[RPBE] Cu(111)/Ru₂Al₃(110) interface (fcc/Os₂Al₃ structure), listed from the bottom up, matched at 12:2 surface cells, strained by up to 2.6%, each crystal's close-packed rows turned from the last one's by 11° (remark: the same calculation in r2SCAN missed its lab check; an idealized interface): W_ad (Ru₂Al₃ on Cu) = 2.32 J/m2
[r2SCAN meta-GGA] InGaZnO₄ (P2/m, No. 10), Nᵢ, Ga and Zn ordered in rows, charge +2, C1 symmetry, local vibrational mode: the 2nd highest of 3 found about its light atoms, an asymmetric O-N-O stretch (remark: further local modes may be missing): fraction of the mode's kinetic energy localized on the defect's N atom = 0.64, fraction of the mode's kinetic energy on one O atom 1.37 Å from the defect N atom = 0.21, fraction of the mode's kinetic energy on one O atom 1.34 Å from the defect N atom = 0.14
[DD-RSH-CAM] Ge, Cᵢ (remark: an unsure finite-size correction; a lower state may be missing; spin-orbit coupling matters here, and is left out; a charge may not be stable; this method missed its lab check): (1+/0) level relative to the valence band maximum = 0.27 eV, donor ionization energy (1+/0) = 0.44 eV, acceptor ionization energy (0/1−) = 0.41 eV, (0/1−) level's depth below the conduction band minimum = 0.31 eV
[scalar-relativistic LDA] free pair of neutral rubidium and platinum atoms, lowest electronic state found, relative to the separate atoms (remark: not checked against measurements; lacks spin-orbit coupling, which matters here): interatomic potential at 1.1 Å = 143.3 eV, interatomic potential at 1.2 Å = 89.38 eV, interatomic potential at 1.3 Å = 55.60 eV, interatomic potential at 1.4 Å = 34.07 eV, interatomic potential at 1.5 Å = 20.22 eV, interatomic potential at 1.6 Å = 11.34 eV
[r2SCAN meta-GGA] Zn at the Cu(111)/bcc Ta(110) coincidence interface, substituting on the most open Cu site, one solute atom per 0.78 nm², matched at 14:10 surface cells, rotated by 10.2°, Ta strained by 3.1% and -2.7% (remark: not checked against measurements; an idealized interface, with no sites tried inside the Ta): ΔE_seg (bulk Cu substitutional reference, negative = exothermic segregation) = 0.01 eV
[RPBE + Boltzmann transport with electron-phonon scattering] B2 CaCd (Pm3̄m, No. 221) (remark: the same calculation in r2SCAN missed its lab check on Hall coefficients for a constant mean free path): 295 K ordinary Hall coeff. (low field, − for electrons, + for holes) = 0.288 ×10⁻¹⁰ m³/C, Hall mobility limited by electron-phonon scattering at T = 295 K = 2.8 cm² V⁻¹ s⁻¹
[DFT (PBEsol)] (101)-oriented alpha-cristobalite SiO₂ with 4.9 Q3 Si-OH surface sites per nm², band of the bend of OH bonded to Si (the higher in wavenumber of 2 such; one mode per cell) at the reacting site after the step O-HfCl3* + NH3 → O-HfCl2(NH2)* + HCl (earlier: HfCl4 binds at O-H and loses Cl as HCl), 1.6 nm² cell (remark: not checked against measurements; the product may have lower forms; rough, from few k-points): IR band intensity per simulation cell (sum over both field directions parallel to the surface) = 32 km/mol
[rev-vdW-DF2] Si(001)-(2×1) surface terminated with hydrogen except at the reaction site, band of the Si-H stretch of SiH2 bonded to C and Ge (2 modes per cell) at the reacting site after the step SiH3CH3(g) → SiH2CH3* + H* (at the two atoms of one dimer (bare Ge and bare Ge)), 2.4 nm² cell (remark: not checked against measurements; the product may have lower forms): IR intensity per cell from the dynamic dipole normal to the surface = 33 km/mol
[ωB97M(2) with measured sublimation enthalpies and rev-vdW-DF2's formation energy of the solid] reaction TiF4(g) + 3/2 Si2Cl6(g) + 9/2 H2(g) → TiSi2(s) + SiF4(g) + 9 HCl(g) (remark: the same calculation in ωB97M-V missed its lab check): Δ_rH(298 K) = 4.57 eV
[binary-encounter-Bethe (BEB) theory on Hartree-Fock orbitals with an ωB97M-V threshold] gaseous TaF5(C2H4), name: (ethylene)pentafluorotantalum (remark: not checked against measurements; Hartree-Fock's electronic state may differ from DFT's): ionization rate constant K_iz for Maxwellian electrons at T_e = 2 eV = 4.5e-17 m³/s, ionization rate constant K_iz for Maxwellian electrons at T_e = 3 eV = 5.9e-16 m³/s, ionization rate constant K_iz for Maxwellian electrons at T_e = 5 eV = 6.2e-15 m³/s, ionization rate constant K_iz for Maxwellian electrons at T_e = 10 eV = 4.9e-14 m³/s
[r2SCAN+rVV10] hydroxylated wurtzite ZnO(0001), with 5.6 bridging OH per nm², reaction O-H* + HfCl4 → O-HfCl3* + HCl, 1.08 nm² cell (remark: this method missed its lab check on barriers; other bonds change too; the polar slab has an unscreened field): E_TS relative to the separated reactants = -2.87 eV, highest barrier measured from an on-path minimum = 1.47 eV
[B3LYP-D4/C-PCM] intermediate in the aqueous cleavage of the Si-H bond of Si(OSiH3)(SiH3)(OH)-H (a cluster model of silicon with oxygen) by F⁻, 3 further explicit waters, etchant at 1 mol/L, associative path; at this point: adduct: Si–H(leaving group) distance = 1.494 Å, new Si–F bond length = 1.759 Å, angle between the newly formed bond and the leaving-group bond = 89 degrees
[a mean-field microkinetic model on optB88-vdW//rev-vdW-DF2 (worse than guessing on published processes)] thermal ALD of CoSi2 on Si-terminated CoSi2(111) from Co(EtCp)2, then SiH3CH3, doses: 10 Pa for 2 s then 100 Pa for 10 s, with 5 s purges (remark: this model missed its lab check; growth from the precursor alone may be false; the model has no sink for the precursor's carbon, so any that stays limits growth; no growth of CoSi2, with solid SiC favoured; that may be false, as this functional puts deposition too far uphill): net Co loading per cycle at T = 100 °C = 0.00 atoms/nm², net Si loading per cycle at T = 100 °C = 0.00 atoms/nm²
[transition-state theory on r2SCAN+rVV10] bare TiN(100), reaction [C2H5O]* + Ru(EtCp)(dmpd) → dmpd* + [C2H5O]Ru(EtCp) (Ru(EtCp)(dmpd) = (2,4-dimethylpentadienyl)(ethylcyclopentadienyl)ruthenium) at a full inhibitor layer of ethanol (bound by EtOH → C2H5O* + ½ H2; 6.7 per nm²), 1.78 nm² cell, gas at 10 Pa (remark: not checked against measurements; from a constrained structure, not a true saddle; its electronic state is in doubt; the final products' energy is unknown; with estimated vibrations): log10(net TOF / s⁻¹) at 150 °C, without competing reactions = -70.5, log10(net TOF / s⁻¹) at 250 °C, without competing reactions = -57.3, log10(net TOF / s⁻¹) at 350 °C, without competing reactions = -48.4
[HSE06 hybrid DFT] a vacancy of Se in free-standing monolayer GaSe (remark: such values missed their lab check): (1+/0) level relative to the valence band maximum = 0.41 eV, donor ionization energy (1+/0) = 2.44 eV, ε(+1/0) vs. vacuum = -5.90 eV, acceptor ionization energy (0/1−) = 2.22 eV, (0/1−) level's depth below the conduction band minimum = 0.62 eV, ε(0/-1) vs. vacuum = -4.09 eV
[ωB97X-D3(BJ)] gaseous TiCl2(OH)⁻, triplet, anion of: dichloro(hydroxo)titanium (remark: a structure keeps a stray imaginary mode): Ti–Cl interatomic distance (central atom to ligand) = 2.374 Å, R_Ti–O = 1.863 Å, angle subtended at Ti by two Cl atoms = 112 degrees, angle between the Ti–Cl and Ti–O bonds = 124 degrees
[HISS + one-dimensional multiphonon theory with HSE06 coupling] monoclinic HfO₂ (P2₁/c, No. 14), Se_O, on the O site with 3 Hf neighbours at a mean 2.08 Å, net spin 0 μB at charge +2 and 1 μB at charge +1 (remark: it has rearranged away from the named sites; one charge is never the lowest (negative U); the host also self-traps holes; depends on where the coupling is taken; such values missed their lab check badly, and real capture can be far faster): direct multiphonon-emission cross section for valence-band hole capture at 300 K, q = +1 = 2.4e-19 cm²
[PBEsol on HSE06 geometries] wurtzite GaN (P63mc), Fe on Ga's site next to a vacancy of N, charge +2, spin 2, about Cs symmetry, nucleus: Ga with 4 N at 1.93 to 1.96 Å, 3.21 Å from the atom with the most spin, mean of 2 alike (remark: the isotropic part lacks core polarization): isotropic hf interaction constant a of ⁶⁹Ga = 18.8 MHz, axial hyperfine coupling constant b of ⁶⁹Ga (with A∥ = a + 2b) = 1.73 MHz
[r2SCAN meta-GGA] amorphous In-Ga-Zn oxide (In:Ga:Zn = 1:1:4), Zn atom (bonded to 4 O at 1.95 to 2.00 Å), defect-free, quenched sample 3 (remark: such values missed their lab check; a learned potential made the glass): nuclear quadrupole coupling constant C_Q of ⁶⁷Zn = 12.2 MHz, asymmetry parameter of the nuclear quadrupole interaction = 0.69
[HSE06 hybrid DFT] Ce-doped polar orthorhombic (Pca2_1) HfO₂ with Ce on 6.25% of cation sites, the dopants filling adjacent cation planes normal to the polar phase's c axis in turn, stress-free, Hf30Ce2O64 cell, single domain, axis 1 the long one and 3 along the polarization as counted from fluorite (remark: not checked against measurements): stiffness coefficient C11 = 365 GPa, stiffness coefficient C22 = 416 GPa, stiffness coefficient C33 = 406 GPa, stiffness coefficient C23 = 136 GPa, stiffness coefficient C13 = 106 GPa, stiffness coefficient C12 = 144 GPa
[r2SCAN-D4//ωB97X-D3(BJ)] gaseous Si(O)Me2, name: dimethyloxosilicon (remark: not checked against measurements): vertical IP = 9.59 eV, IP_ad = 9.26 eV, adiabatic electron affinity EA_ad = 0.48 eV, vertical electron detachment energy of the anion = 1.33 eV
[PBE0-D3(BJ)//ωB97X-D3(BJ)] protolytic cleavage of a ligand from Al(CH₃)₂Cl by HN(CH₃)₂ yielding Al(N(CH₃)₂)(CH₃)₂ and HCl in the gas phase: H(products) − H(reactants) at 298 K = 76.1 kJ mol⁻¹
[HSE06 (relaxed in HSE06)] N on O's site in amorphous In-Ga-Zn oxide (In:Ga:Zn = 2:2:1), at an O site originally bonded to Ga at 1.93 Å, In at 2.09 Å, Zn at 2.15 Å, In at 2.15 Å (remark: a learned potential made the glass; not checked against measurements, and a related check on crystals missed; one site in one model): correlation energy U including structural relaxation = 0.07 eV
[harmonic transition-state theory on rev-vdW-DF2] CH₂NC(CH₃)NC + O → CHNC(CH₃)NC + OH reaction with all species adsorbed on Ni(111) (remark: this method missed its lab check on barriers): log10(k_f/s⁻¹) at 200 °C, per site at unit coverages = 1.9, log10(k_f/s⁻¹) at 300 °C, per site at unit coverages = 3.8, log10(k_f/s⁻¹) at 400 °C, per site at unit coverages = 5.2, log10 of the reverse rate coefficient in s⁻¹ per surface site at 300 °C, for unit coverages of the reacting species = 3.9
[HSE06 hybrid DFT] interstitial oxygen near the interface between amorphous Al₂O₃ and the underlying amorphous InGa₃Zn₂O₈, 2.9 Å into the amorphous Al2O3 from interface 2, bonded to 4 Al at charge +2, bonded to 3 Al at charge -2 (remark: one site in one model; the glass itself may hold the carrier; this method missed its lab check; includes rebonding): mass-weighted atomic displacement on charge capture or emission, ΔQ (0/-2) = 15.0 amu^½ Å
[ωB97M-V without VV10//ωB97X-D3(BJ)] gaseous Sn(SH), name: (sulfanyl)tin (remark: not checked against measurements): static electronic polarizability (α_xx + α_yy + α_zz)/3 = 10.8 Å^3
[DD-PBE0] one N atom replacing one O atom in amorphous In-Zn oxide (In:Zn atomic ratio 2:1), at an O site originally bonded to In at 2.09 Å, In at 2.09 Å, In at 2.12 Å (remark: a learned potential made the glass; not checked against measurements, and a related check on crystals missed; one site in one model; includes a lasting rearrangement of the glass): ΔE_rxn of O vacancy filling (½N₂ reference, charge 0 → -1, E_F = E_C, negative when favored) = 1.50 eV, ΔE_rxn of O vacancy filling (½N₂ reference, charge +2 → -1, E_F = E_C, negative when favored) = 2.06 eV
[ωB97M-V//ωB97X-D3(BJ)] the gas-phase dissociation BCl2(OSiH3)⁻ → BCl(OSiH3)⁻ (rearranged) + Cl (remark: not checked against measurements; the ion is at best metastable): ΔE of dissociation at 0 K = 2.51 eV
[HSE06 hybrid DFT] V_O defect in amorphous Ga₂O₃, 180-atom sample no. 3, Fermi level at the conduction band minimum, against ½O2 (remark: a learned potential made the glass; not checked against measurements): site-minimum formation energy, charge +2 = 3.51 eV, site-minimum formation energy, charge 0 = 2.92 eV
[rev-vdW-DF2] the reaction Rh(EtCp)* + O* → Rh(cyclo[C(CHCH3)CHCHCHCH])* + OH* on Rh(211): transition-state C–H bond length for the bond being broken = 1.43 Å, length of the forming H-O bond in the transition state = 1.16 Å, ν_imag of the transition state (magnitude, slab frozen) = 1106 1/cm, net QTAIM charge on the adsorbate in the transition state = -0.34 e, ZPVE correction to the forward barrier height = -0.12 eV
[PBEsol ΔSCF on r2SCAN+rVV10 geometries] adsorbate-free Mo (110) facet, surface Mo atom (bonded to H and 10 Mo; level with the adsorbate-free surface's top heavy atom; one of 2 alike) beside the adsorbed product of the step NH3 → NH2* + H* (NH3 dissociates at a bond to H), coverage 0.89 per nm² (remark: the product may have lower forms): molybdenum 3d5/2 electron binding energy below the Fermi level after calibration against a single experimental peak = 227.71 eV, Mo 3d5/2 binding energy shift relative to the substrate peak = -0.18 eV
[PBE0-D3(BJ)//ωB97X-D3(BJ)] gas-phase dissociative electron attachment e⁻ + SbHMe2 → SbMe2⁻ + H (remark: not checked against measurements): thermochemical onset at 0 K = 1.93 eV